At the transition-state theory on HSE06-D3(BJ)//r²SCAN+rVV10 level, the reaction O-H* + WCl5 → O-WCl4* + HCl at a full inhibitor layer of acetylacetone (enol) (bound by Hacac + OH* → C5H7O2* + H2O; 3.6 per nm²), less one molecule per cell, on amorphous Al2O3 with 7.2 OH per nm² (1.11 nm² cell, gas at 10 Pa) (remark: not checked against measurements; a product has no bond to the surface, and might desorb; a surface atom is drawn up, over an unknown barrier; from a constrained structure, not a true saddle; one patch of a glass that a learned potential made; the slab has a lower form; the top may be a constrained point on the way into the layer; with estimated vibrations) shows a log10 of the reverse rate constant in s⁻¹ (400 °C) of 3.5.
According to transition-state theory on optB88-vdW//r²SCAN+rVV10, the reaction C4H10N* + H2 → BuNH2 + H* at a full inhibitor layer of butylamine (bound by BuNH2 → C4H10N* + ½ H2; 2.5 per nm²) on clean Ru(0001) (1.57 nm² supercell, gas pressure 10 Pa) (remark: r2SCAN+rVV10 missed its lab check on layers' densities and losses; a lower path may exist) has a log10 of the reverse rate constant in s⁻¹ (250 °C) of 1.2 and a log10 of the reaction probability per collision (250 °C) of -4.9.
According to transition-state theory on rev-vdW-DF2//r²SCAN+rVV10, the reaction [C2H5S]* + Mo(CO)6 → [C2H5S]Mo(CO)5* + CO at a full inhibitor layer of ethanethiol (bound by EtSH → C2H5S* + ½ H2; 5.0 per nm²), less one molecule per cell, on TiN (100), bare (1.78 nm² supercell, gas pressure 10 Pa) (remark: not checked against measurements; other bonds change too; with estimated vibrations) has a log10 of the reverse rate constant in s⁻¹ (250 °C) of 9.7.
At the transition-state theory on rev-vdW-DF2//r²SCAN+rVV10 level, the reaction Ta(NtBu)(NMe2)3 → C10H26N4Ta* + H* (by C-H scission; Ta(NtBu)(NMe2)3 = (tert-butylimido)tris(dimethylamido)tantalum) at a full inhibitor layer of aniline (bound by aniline → C6H6N* + ½ H2; 2.7 per nm²), less one molecule per cell, on clean W(110) (1.48 nm² supercell, gas pressure 10 Pa) (remark: not checked against measurements; with estimated vibrations) shows a log10 of the reverse rate constant in s⁻¹ (250 °C) of 5.0 and a log10 of the reaction probability per collision (250 °C) of -6.4.
At the transition-state theory on optB88-vdW//r²SCAN+rVV10 level, the reaction [C4H9S]* + Cu(hfac)2 → hfac* + [C4H9S]Cu(hfac)* (Cu(hfac)2 = bis(hexafluoroacetylacetonato)copper) at a full inhibitor layer of butanethiol (bound by BuSH → C4H9S* + ½ H2; 6.1 per nm²) on bare Cu(111) (1.48 nm² cell, gas at 10 Pa) (remark: not checked against measurements; a higher saddle may lie on the way; a product has no bond to the surface, and might desorb; a surface atom is drawn up, over an unknown barrier; an inhibitor lifts off the surface, over an unknown barrier; from a constrained structure, not a true saddle; includes a rearrangement of the surface; the top may be a constrained point on the way into the layer; with estimated vibrations) shows a log10 of the reverse rate constant in s⁻¹ (250 °C) of 2.3.
At the transition-state theory on optB88-vdW//r²SCAN+rVV10 level, the reaction [C4H9S]* + HfCpCl3 → Cl* + [C4H9S]Hf(C5H5)Cl2 (HfCpCl3 = trichloro(cyclopentadienyl)hafnium) at a full inhibitor layer of butanethiol (bound by BuSH + OH* → C4H9S* + H2O; 3.3 per nm²) on amorphous HfO2 with 6.7×10¹⁴ OH/cm² (1.19 nm² supercell, gas pressure 10 Pa) (remark: not checked against measurements; from a constrained structure, not a true saddle; in the adsorbed product the ligand only bridges to the surface; one patch of a glass that a learned potential made; the constraint may raise the top; the products lie above the transition state; with estimated vibrations) shows a log10 of the reverse rate constant in s⁻¹ (250 °C) of 9.6.
According to transition-state theory on optB88-vdW//r²SCAN+rVV10, the reaction MoO2Cl2 → MoO2Cl2* (between the inhibitors) at a full inhibitor layer of hexanethiol (bound by HexSH → C6H13S* + ½ H2; 5.9 per nm²) on clean Mo(110) (1.54 nm² supercell, gas pressure 10 Pa) (remark: not checked against measurements; from a constrained structure, not a true saddle; other bonds change too; the inhibitors move aside, over an unknown barrier; the top may be a constrained point on the way into the layer; with estimated vibrations) has a log10 of the reverse rate constant in s⁻¹ (400 °C) of -14.4.